{"formula": "(0001) face of bare cobalt", "case": "ordered monolayer of the phosphonic acid C12H27O3P (R-PO(OH)2 → RPO3* + H2, R = dodecyl), 4.76 molecules per nm², 1 per cell", "xc": "optB88-vdW on rev-vdW-DF2 geometries", "remark": "not checked against measurements; uncertain by about 0.2 μB", "change in the ferromagnetic slab's spin moment on coating [μB per molecule]": 0.6}